Computed values

Q: What does r2SCAN+rVV10 give for RuO4 adsorbed on bare copper(111) (0.88 nm² cell)?
A: The molecular adsorption energy, E(surface + molecule) − E(surface) − E(molecule) is -3.62 eV.

Q: What does r²SCAN give for β-Ga2O3 (C2/m) with 2.78% Cl occupancy of the O sublattice (N_Cl = 1.6×10²¹ cm⁻³) (periodic array of neutral dopants, site beside 3 Ga (1 of them tetrahedral), at the undoped r2SCAN lattice, site symmetry m, no spin-orbit coupling) (remark: not checked against measurements)?
A: The EF − EC is 1.354 eV.

Task: estimate the RPA@PBEsol//r2SCAN+rVV10 result for AlMe3 adsorbed on AlN(0001), with NH2 on three in four of the top Al atoms and NH3 on the rest (coverage 1.00 per nm², intact) (remark: not checked against measurements; the slab has an unscreened polarization field; counts from the monomer, though the vapour can be largely dimers).
Answer: adsorption energy, defined as E(adsorbate/surface) − E(surface) − E(free adsorbate) -0.89 eV

Q: What does HSE06 on r2SCAN geometries give for 1/2[1-10](111) slip in SiC (space group F-43m) (in the shuffle set, under 2% tensile biaxial strain in the plane) (remark: not checked against measurements)?
A: The unstable stacking-fault energy, relaxed only along the normal is 4293 mJ/m².

Q: What does ωB97M-V//ωB97X-D3(BJ) give for gaseous SnMe3Br (name: bromotrimethyltin)?
A: The bromine 4p content of the orbital vacated by vertical electron removal is 66 %, the carbon 2p content of the orbital vacated by vertical electron removal is 27 % and the root-mean-square (RMS) radius of the orbital from which the electron is removed in vertical ionization is 2.1 Å.

Q: What does r²SCAN give for polar orthorhombic (Pca21) ZrO2 with Al on 6.25% of the cation sites and compensating vacancies on 1.56% of the O sites ((111) film at +2% biaxial strain, one quasi-random Zr30Al2O63 cell, uniform polarization reversal with oxygen crossing the cation planes, through Pbcm) (remark: the same calculation in r2SCAN+rVV10 missed its lab check; the polar phase is strongly distorted; real films switch at far lower fields)?
A: The Ec,int from the path's maximum slope, forward direction is 13.2 MV/cm and the ideal coercive field from the steepest point of the switching energy profile, backward is 15.1 MV/cm.

Task: estimate the r2SCAN+rVV10 result for Si0.5Ge0.5(100)-(2×1), with one Cl on each dimer atom, after replacing 4.9 Cl per nm² by F (1.23 nm² cell) (remark: a rebuilt layer, which a real surface needn't reach; from a provisional projection; one random arrangement of the alloy).
Answer: ⟨ICOHP⟩ of intact Si–Ge back bonds before modification (lifted surface Si bearing 3 added F) -4.80 eV and average ICOHP of the intact Si–Ge back bonds after modification for a lifted surface Si atom bonded to 3 added F -6.15 eV

Task: estimate the PBE0-D3(BJ)//ωB97X-D3(BJ) result for the gas-phase ion-pair process e⁻ + InCl2(OH) → InCl2⁺ + OH⁻ + e⁻ (remark: not checked against measurements).
Answer: reaction threshold energy from thermochemistry at 0 K 9.87 eV

Task: estimate the HSE06 on r2SCAN geometries result for an O atom (bonded to 3 In at 2.12 to 2.19 Å) in a-InGaZnO4 at a low density of 4.75 g/cm³ (defect-free, quenched sample 1) (remark: such values missed their lab check; a learned potential made the glass).
Answer: oxygen-17 quadrupolar coupling C_Q 5.46 MHz

Task: estimate the r2SCAN-D4//ωB97X-D3(BJ) result for gaseous HfCl2I⁻ (singlet, anion of: dichloroiodohafnium).
Answer: relative electronic energy of the triplet (singlet = 0) 0.03 eV

Q: What does HSE06 give for the F–vacancy complex (F_O–v_O) in HfSiO4 (space group I4_1/amd) (in its lowest form at each charge) (remark: not checked against measurements)?
A: The charge-state -1 relaxation volume, Fermi level pinned to the valence band edge is 0.1 Å^3, the V_rel (q = -1, EF = CBM) is -3.8 Å^3, the dΔE_f/dε for (001) in-plane biaxial strain (positive in tension), q = -1, εF = 0 at the VBM is -37 meV/%, the minimum ∂E_form/∂ε over orientations, uniaxial tension along [100] with lateral relaxation, charge state -1, Fermi level at Ev is -40 meV/% and the max. dE_f/dε over orientations (uniaxial stress ∥ [100], tensile ε > 0, q = -1, EF = E_VBM) is 5 meV/%.

Q: What does PBE0-D3(BJ)//ωB97X-D3(BJ) give for dissociative electron attachment to gas-phase BHI2 yielding I⁻ and BHI (remark: not checked against measurements)?
A: The reaction threshold energy from thermochemistry at 0 K is 0.57 eV.

Q: What does PBEsol on r2SCAN geometries give for a PKA on the O sublattice of hafnium oxide (HfO2) (monoclinic baddeleyite structure, axes a < b < c, β = 99°, bonded to 3 Hf, 192-atom cell at 0 K, kicked along [0.79 -1 0.68], 33° from pointing at a bonded neighbour, on a line that passes 1.0 Å from the O atom 2.6 Å ahead, one trajectory after a recoil of 29.7 eV) (remark: not checked against measurements)?
A: The stored energy of the relaxed damage is 4.90 eV.

Task: estimate the r2SCAN ΔSCF result for the Sn–O complex (Sn_Si–O_i) in α-quartz SiO2 (charge -2, atom: Sn with 5 O at 1.95 to 2.04 Å, part of the defect) (remark: such values missed their lab check, which had only other elements).
Answer: Sn 3d core-level binding energy shift relative to substitutional Sn on the Si site in charge state 0 -2.74 eV, Sn 3d initial-state CLS vs. Sn_Si (q = 0) -2.61 eV and Sn 3d XPS shift due to final-state effects (referenced to tin substituting for silicon in the 0 charge state) -0.13 eV

Q: What does rev-vdW-DF2 give for the reaction CHCHCHCCH* → CHCHCH* + CHC* on Si-terminated IrSi(011) (axes b < a < c)?
A: The transition-state C–C bond length for the bond being broken is 2.15 Å, the magnitude of the TS imaginary frequency with the slab atoms held fixed is 348 cm^-1, the transition-state net Bader charge of the adsorbate is -1.68 e and the ΔE_ZPE‡ for the forward reaction is -0.10 eV.

Task: estimate the HSE06 result for a vacancy of N in free-standing monolayer h-BN (remark: such values missed their lab check).
Answer: E(0/+1) - E_VBM 2.63 eV, ε(+1/0) vs. vacuum -3.94 eV, E(-1/0) - E_VBM 4.74 eV and ε(0/-1) vs. vacuum -1.83 eV

Task: estimate the r2SCAN-D4//ωB97X-D3(BJ) result for the gas-phase DI channel e⁻ + CH3Cl → 2e⁻ + CH3⁺ + Cl.
Answer: reaction threshold energy from thermochemistry at 0 K 13.54 eV

Q: What does r2SCAN+rVV10 with PBEsol's Born charges and ε∞ give for Al/Ta co-substituted anatase TiO2 with 1 Al and 1 Ta on the Ti sublattice per 8 f.u. (lowest arrangement found, stress-free, space group P-42m, the ideal anatase cell's axes a ≤ b, single domain at 0 K and fixed strain) (remark: this method missed its lab check)?
A: The effective k value along b over ±1 MV/cm is 42.8, the field-induced polarization along b at 1 MV/cm is 3.70 μC cm⁻² and the volumetric capacitive energy density at 1 MV cm⁻¹ along b is 1.85 J/cm³.

Task: estimate the PBEsol result for Cu_Rh at the 1/2⟨110⟩ edge dislocation in Rh (space group Fm-3m) (Burgers vector 1/2⟨110⟩, line along ⟨112⟩, glide plane (111), one defect per 9.3 Å of line).
Answer: nearest-neighbor distance of Cu at the dislocation core 2.5 Å, Löwdin charge on Cu at the dislocation core 0.55 e, core-centre distance of the minimum-energy site 3.8 Å and Voronoi excess volume of its most favourable core site before segregation -2.2 %

Q: What does binary-encounter-Bethe (BEB) theory on Hartree-Fock orbitals with an ωB97M-V threshold give for gaseous BH (name: boron monohydride) (remark: not checked against measurements)?
A: The total electron-impact ionization cross section Q_ion(10 eV) is 0.0439 Å², the total electron-impact ionization cross section Q_ion(12 eV) is 0.402 Å², the total electron-impact ionization cross section Q_ion(15 eV) is 0.882 Å², the total electron-impact ionization cross section Q_ion(20 eV) is 1.53 Å², the total electron-impact ionization cross section Q_ion(30 eV) is 2.38 Å² and the total electron-impact ionization cross section Q_ion(50 eV) is 2.86 Å².

Task: estimate the LDA result for Lu-substituted wurtzite Al0.83Sc0.17N (4.17% cation-site substitution) (stress-free, one quasi-random Al38Sc8Lu2N48 cell) (remark: the same calculation in r2SCAN+rVV10 missed its lab check).
Answer: ion-clamped dielectric constant perpendicular to c 5.06 and ε∞ (E ∥ c) 5.28

Task: estimate the LC-ωPBE-D3(BJ)/SMD//B3LYP-D4 result for the aqueous cleavage of the Si-Cl bond of SiCl3-Cl by water (3 further explicit waters, in pure water, associative path) (remark: this method missed its lab check).
Answer: ΔG‡ at 25 °C (maximum rise in G from the reactants or any prior minimum) 50.9 kJ/mol and log10(k_Eyring/s⁻¹) per bond at 25 °C in pure water 3.9

Task: estimate the ωB97X-D3(BJ) result for gaseous HfEt(NMe2)2 (name: bis(dimethylamido)(ethyl)hafnium).
Answer: distance from the hafnium centre to a ligand carbon atom 2.240 Å, distance from the hafnium centre to a ligand nitrogen atom 2.031 Å, min ∠C-Hf-N 115 °, largest C–Hf–N bond angle 122 ° and angle subtended at Hf by two N atoms 123 °

Task: estimate the r2SCAN+rVV10//rev-vdW-DF2 result for BN/NiAl(110) with mixed Al/Ni termination (remark: the same calculation in rev-vdW-DF2 missed its lab check).
Answer: E_f [BH3(g)/NH3(g)/H2(g) reference] -0.65 eV

Q: What does HISS give for a Si dangling bond (backed by three Si, a model of the Pb1 centre) near the interface of SiO2/Si(001) (model 3) (1.0 Å into the Si from interface 1, total charge 0, reaction: Si• + H2 → Si-H + H) (remark: one path at one site in one model; the same calculation in HSE06 missed its lab check)?
A: The EIS − E(DB⁰) − E(H2, gas) is 0.12 eV, the apparent activation energy relative to the separated neutral dangling bond and gas-phase H2 is 1.32 eV, the formation energy of the final state from the neutral dangling bond and gas-phase H2 is 1.16 eV and the energy of the separated products relative to the separated reactants is 1.15 eV.

Task: estimate the HSE06 result for the Co interstitial in gallium nitride (GaN) (charge +1, spin 1, about C3v symmetry, nucleus: Ga with 4 N at 1.94 to 1.96 Å, 3.81 Å from the atom with the most spin, mean of 3 alike).
Answer: e²qQ/h for ⁶⁹Ga -3.02 MHz, asymmetry parameter η 0.81 and ∫(ρ↑ − ρ↓) dV over the atom's Voronoi cell 0.001 electrons

Q: What does CCSD(T)//ωB97X-D3(BJ) give for the gas-phase DI channel e⁻ + SiCl3(NH2) → 2e⁻ + SiCl2(NH2)⁺ + Cl (remark: not checked against measurements)?
A: The reaction threshold energy from thermochemistry at 0 K is 11.73 eV.

Task: estimate the r2SCAN-D4//ωB97X-D3(BJ) result for gaseous MoCl3⁺ (triplet, cation of: molybdenum trichloride) (remark: the singlet is spin-contaminated, so the true gap may differ much).
Answer: Eel(S = 0) − Eel(S = 1) 0.22 eV

Task: estimate the HSE06 on r2SCAN geometries result for a Ga atom (bonded to 5 O at 1.87 to 2.00 Å) in amorphous multicomponent oxide with In, Ga and Zn cations in a mole ratio of 4:2:3 (defect-free, quenched sample 1) (remark: such values missed their lab check; a learned potential made the glass).
Answer: quadrupole interaction constant C_Q of the ⁷¹Ga nucleus 13.6 MHz

Q: What does LC-ωPBE-D3(BJ)/SMD//B3LYP-D4 give for the Si-O bond-breaking step for hydrogen silsesquioxane (cluster model SiH(OH)2-OSiH3) reacting with HF in water (3 further explicit waters, etchant at 1 mol/L, associative path) (remark: this method missed its lab check; in ωB97M-V/SMD it lies below a neighboring minimum, so is no barrier from that side)?
A: The free energy of the hydrogen-transfer transition state TS2 with respect to the isolated reactants at 25 °C is 38.2 kJ/mol and the Gibbs free energy change from the isolated reactants to transition state 3 (silicon–oxygen bond scission) at 25 °C is 37.8 kJ/mol.

Q: What does r2SCAN+rVV10 give for H2S adsorbed on the bare a-Al2O3 surface (a = amorphous) (coverage 0.90 per nm², intact) (remark: not checked against measurements; one small patch, and a learned potential made the glass; at best metastable, as a reacted form is lower in r2SCAN+rVV10)?
A: The adsorption energy, defined as E(adsorbate/surface) − E(surface) − E(free adsorbate) is -0.88 eV.

Q: What does r2SCAN ΔSCF on r2SCAN+rVV10 geometries give for an O atom (in O3Ru; bonded to Ru, and to 2 Si of the surface; one of 2 alike) of reacted RuO4 (split into O2Ru (on Si) and 2 × O (on Si)) on Si(100)-2×1 surface saturated with H–Si–Si–OH dimers, all oriented the same way within a row (coverage 0.85 per nm²) (remark: not checked against measurements; other products may be lower)?
A: The O 1s core-electron binding energy shift (ΔCEBE) relative to O bound to Ru in an isolated RuO4 molecule is -3.33 eV, the initial-state term of ΔEB(O 1s) relative to O attached to Ru in RuO4 gas is -1.79 eV and the final-state contribution to the O 1s core-level shift relative to O bonded to Ru in gas-phase RuO4 is -1.54 eV.